Computed values

a-In-Zn-O (cation ratio In:Zn = 2:1), In atom (bonded to 4 O; 3.61 Å from the defect) at an O vacancy holding one H (charge +1; as H on metal; the missing O was bonded to 3 In and 1 Zn; nearest metals In at 2.1 Å, In at 2.2 Å, In at 2.5 Å, Zn at 2.7 Å and In at 3.6 Å) by HSE06 on r²SCAN geometries (remark: such values missed their lab check, which had only other elements; a learned potential made the glass; includes a lasting rearrangement of the glass; the sign means little, as η is near 1) => C_Q (e²qQ/h) of ¹¹⁵In -268 MHz
a-In-Zn-O (cation ratio In:Zn = 5:1), In atom (bonded to 6 O; 3.94 Å from the defect) at an O vacancy holding one H (charge -1; as H on metal; the missing O was bonded to 4 In; nearest metals In at 2.0 Å, In at 2.2 Å, In at 2.3 Å, In at 2.4 Å and Zn at 3.3 Å) by LAK on r²SCAN geometries (remark: such values missed their lab check, which had only other elements; a learned potential made the glass; it may ionize in a larger cell; metals trap two of the electrons, and in HSE06 such forms are almost never as stable as charge +1) => C_Q (e²qQ/h) of ¹¹⁵In 193 MHz
a-In-Ga-O (cation ratio In:Ga = 2:1), In atom (bonded to 6 O at 2.06 to 2.23 Å), pristine, quenched model 3 by HSE06 on r²SCAN geometries (remark: such values missed their lab check, which had only other elements; a learned potential made the glass) => C_Q (e²qQ/h) of ¹¹⁵In -178 MHz